Computed values

1. gaseous MoHCl4, name: tetrachlorohydridomolybdenum: PBE0-D3(BJ)//ωB97X-D3(BJ) (remark: not checked against measurements) vertical ionization energy 8.83 eV, adiabatic ionization energy (the cation is rearranged) 8.14 eV, vertical electron affinity 2.82 eV, adiabatic electron affinity 3.44 eV, anion vertical detachment energy 3.85 eV
2. gaseous MnBr(CO), name: bromo(carbonyl)manganese: PBE0-D3(BJ)//ωB97X-D3(BJ) (remark: not checked against measurements) vertical ionization energy 7.69 eV, adiabatic ionization energy 7.23 eV, vertical electron affinity 1.00 eV
3. gaseous BMe2Br, name: bromodimethylborane: PBE0-D3(BJ)//ωB97X-D3(BJ) vertical ionization energy 10.05 eV, adiabatic ionization energy 9.87 eV
4. gaseous GeMe3(OSiMe3), name: trimethyl(trimethylsiloxy)germane: ωB97M-V//ωB97X-D3(BJ) (remark: not checked against measurements) vertical ionization energy 9.51 eV, adiabatic ionization energy 8.80 eV
5. gaseous Mo(CO)5(OH2), name: aquapentacarbonylmolybdenum: PBE0-D3(BJ)//ωB97X-D3(BJ) (remark: not checked against measurements) vertical ionization energy 7.92 eV, adiabatic ionization energy 7.59 eV, vertical electron affinity 1.00 eV, adiabatic electron affinity (the anion is in loosely held pieces) 1.54 eV, anion vertical detachment energy (the anion is in loosely held pieces) 2.56 eV
6. gaseous Mn(OH), name: hydroxomanganese: B2GP-PLYP-D3(BJ)//ωB97X-D3(BJ) (remark: not checked against measurements) vertical ionization energy 7.56 eV, adiabatic ionization energy 7.45 eV, vertical electron affinity 0.85 eV, adiabatic electron affinity 0.94 eV, anion vertical detachment energy 1.00 eV
7. gaseous BFI, name: fluoroiodoboron: r2SCAN-D4//ωB97X-D3(BJ) (remark: not checked against measurements) vertical ionization energy 8.87 eV, vertical electron affinity 0.77 eV, adiabatic electron affinity 1.70 eV, anion vertical detachment energy 2.94 eV
8. gaseous POCl3, name: phosphoryl chloride: CCSD(T)//ωB97X-D3(BJ) (remark: not checked against measurements) vertical ionization energy 11.91 eV, adiabatic ionization energy 11.16 eV, adiabatic electron affinity 1.54 eV, anion vertical detachment energy 3.40 eV
9. gaseous CrO2HEt, name: ethylhydridodioxochromium: PBE0-D3(BJ)//ωB97X-D3(BJ) (remark: not checked against measurements; the double hybrid and the other functionals disagree) vertical ionization energy 10.51 eV, adiabatic ionization energy (the cation is rearranged) 6.76 eV, vertical electron affinity 0.88 eV, adiabatic electron affinity (the anion is rearranged) 2.68 eV, anion vertical detachment energy (the anion is rearranged) 3.29 eV
10. gaseous ZrCl3(NEtMe), name: trichloro(ethylmethylamido)zirconium: r2SCAN-D4//ωB97X-D3(BJ) (remark: not checked against measurements) vertical ionization energy 8.81 eV, adiabatic ionization energy 8.23 eV, vertical electron affinity 0.38 eV, adiabatic electron affinity 1.00 eV, anion vertical detachment energy 1.48 eV
11. gaseous SiMe(OSiH3), name: methyl(siloxo)silicon: r2SCAN-D4//ωB97X-D3(BJ) (remark: not checked against measurements) vertical ionization energy 8.18 eV, adiabatic ionization energy 7.66 eV, vertical electron affinity 0.36 eV, adiabatic electron affinity 0.60 eV, anion vertical detachment energy 0.84 eV
12. gaseous BMe(OH)2, name: dihydroxy(methyl)borane: CCSD(T)//ωB97X-D3(BJ) (remark: not checked against measurements) vertical ionization energy 12.11 eV, adiabatic ionization energy 10.61 eV